First-principles data

clean ruthenium (0001) surface, reaction AlMe2(OiPr) → AlMe(OiPr)* + Me* (AlMe2(OiPr) = isopropoxodimethylaluminium) at a full inhibitor layer of acetylacetone (enol) (bound by Hacac → C5H7O2* + ½ H2; 2.5 per nm²), less one molecule per cell,, surface cell area 1.57 nm² by r2SCAN+rVV10 (remark: not checked against measurements) -> transition-state energy (relative to the separated reactants) -1.59 eV, activation barrier (from the adsorbed state) 0.14 eV
SiOCH model surface of methylated a-SiO2 (2.8 Si-CH3/nm², 1.4 OH/nm²), reaction O-H* + Ru(EtCp)(NC4H4) → O-Ru(EtCp)* + pyrrole (Ru(EtCp)(NC4H4) = (ethylcyclopentadienyl)(pyrrolyl)ruthenium) at a full inhibitor layer of (dimethylamino)trimethylsilane (bound by SiMe3(NMe2) + H* → SiC3H9* + C2H7N; 0.7 per nm²), surface cell area 1.45 nm² by HSE06-D3(BJ)//r2SCAN+rVV10 (remark: not checked against measurements; from a constrained structure, not a true saddle; one patch of a glass that a learned potential made; the slab may have a lower form; the true top may be higher) -> transition-state energy (relative to the separated reactants) 0.41 eV, activation barrier (from the adsorbed state) 1.16 eV, shift of the transition-state energy by the inhibitor (inhibited less uninhibited surface, each at its best site) 0.20 eV